| Crystal | Case | Functional | Remark | Result |
|---|---|---|---|---|
| α-AlF₃(011̄2) at the pentacoordinated surface site | ligand transfer F* + SiCl4 → Cl* + SiFCl3, which hands Cl to a top Al atom (originally bonded to 5 F; already with 1 Cl in place of as many F), surface area of 1.92 nm² per cell | ωB97M-V//r²SCAN+rVV10 | not checked against measurements | energy of the most strongly bound state found relative to the separated reactants -1.31 eV |
| near-interface V_Ga, fully strained (pseudomorphic) Al₀.₂₅Ga₀.₇₅N on GaN(0001) | depth 1.6 Å in Al₀.₂₅Ga₀.₇₅N from interface 1, GaN Ga-face (0001) contacting Al₀.₂₅Ga₀.₇₅N, bonded to 4 N | HSE | one site in one model; the defect moves or rebonds away from this site | net spin moment of the cell at charge +2 1 Bohr magnetons; minimum N–N distance across the vacancy (q = +2) 1.43 Å; max. Hirshfeld spin per atom (N, q = +2) 0.58 Bohr magnetons |